Simulation summary

Crystal  Symmetry  Case  Functional  Remark  Result
MoSi2O6  C2/c  neutral Si-on-Mo antisite, 36-atom cell  LDA  -  average DOS within approximately ±0.4 eV of the Fermi level 0.239 states/eV per atom
W5Cr  C2/m  -  LDA  -  calculated Eg 0.0 eV
PuRu  Pm-3m  (110) surface, 11.7 Å film  PBEsol  doubtful  average DOS within approximately ±0.2 eV of the Fermi level 2.749 states/eV per atom; spin polarization near the Fermi level 75.71 %; max. atomic spin moment ms 4.817 μB
AuPd4La2Sb3  C222  Bi_{Sb} (4-fold site), 1/9 substitution  r2SCAN  -  substitution energy 0.6 eV
Ta2MoGa2  P4/mbm  -  PBEsol  -  average DOS within approximately ±0.4 eV of the Fermi level 0.376 states/eV per atom
TiZrHf2N4  R-3m  (11-20) facet, t_film = 6.3 Å  r²SCAN+rVV10  -  work function 3.3 eV
Mo2NbTi  P4/mmm  Fe_{Mo}, 1/16 substitution  r2SCAN  -  average DOS within approximately ±0.4 eV of the Fermi level 1.085 states/eV per atom
PtGeTe  Pca21  (010) facet, t_film = 12.6 Å  HISS  -  E_vac − E_VBM 5.5 eV
TiHf6C5N2  Cm  V_{C}⁰ (site 1 of 5), 42-atom simulation cell, with respect to the elemental phases  PBEsol  -  formation energy E_f 1.1 eV
FeTa  Pm-3m  -  LDA  -  magnetic moment 0.4 μ_B/atom
delta-Al3Pd2  -  Ge_{Pd}, dopant: Ge, 5.56%  HSE06  -  average DOS within approximately ±0.4 eV of the Fermi level 0.179 states/eV per atom
BSi2P  I-42d  -  PBEsol  -  elastic stiffness constant C33 219.5 GPa; elastic stiffness constant C44 115.4 GPa; νH 0.191; empirical Vickers hardness estimate 14.52 GPa; longitudinal wave velocity of the polycrystalline aggregate 9.669 km/s; vt (polycrystal) 5.975 km/s